Crystal & System & Theory & Clamped-ion elastic stiffness C33 [GPa] \\
\hline
polar orthorhombic (Pca21) Hf0.75Zr0.25O2 with La on 12.5% of the cation sites and compensating vacancies on 3.12% of the O sites & stress-free, one quasi-random Hf21Zr7La4O62 cell, single domain, axis 1 the long one and 3 along the polarization as counted from fluorite & r2SCAN+rVV10 & 418 \\
polar orthorhombic (Pca21) ZrO$_2$ with Ba on 6.25% of the cation sites and compensating vacancies on 3.12% of the O sites & biaxially strained (-2%) (001) film, one Zr$_{30}$Ba$_2$O$_{62}$ special quasi-random supercell, monodomain state, direction 1 the long axis and direction 3 the polar axis, with P measured from fluorite & r2SCAN+rVV10 & 401 \\